Computed values

Compound & Space group & Functional & Elastic constant C44 [GPa] & Poisson's ratio (Hill average) & Longitudinal speed of sound in a polycrystal [km/s] & Transverse speed of sound in a polycrystal [km/s] & Elastic Debye temperature [K] \\
\hline
ZrTi$_2$MoGe$_2$ & P4mm & PET-OMat-S (machine-learned potential) & 60.24 & 0.323 & 5.490 & 2.809 & 365.6 \\
CaLaAuGa & F-43m & DFT-PBEsol & 32.65 & 0.325 & 3.505 & 1.786 & 204.9 \\